When InGa4Sb3P2 (Imm2) is calculated with PBEsol, the modulus of rigidity (Hill average) is 33.65 GPa, the VRH-averaged elastic modulus E is 84.77 GPa, the highest zone-center phonon frequency of the computed cell is 345.6 cm⁻¹, the ΔH_mix relative to InGa4Sb5 (Imm2) and InGa4P5 (Imm2) is 45.83 meV atom⁻¹, the ν_H is 0.260 and the Vickers hardness (empirical model) is 5.081 GPa.

We ran mBEEF on HfNiBi (F-43m) and found that its density of states N(E) averaged over approximately E_F ± 0.2 eV is 0.561 states/eV per atom and its avg. Fermi velocity v_F is 5.131 10⁵ m/s.

We ran PBEsol on Cd2HgZnSe3S (Pmm2) (ε_biax = +2.4% in the (001) plane) and found that its average volume per atom is 26.1 Å³ per atom.

When CaMg2Au3 (P4/mmm) is calculated with PBEsol, the formation energy from the elements is -0.64 eV/atom.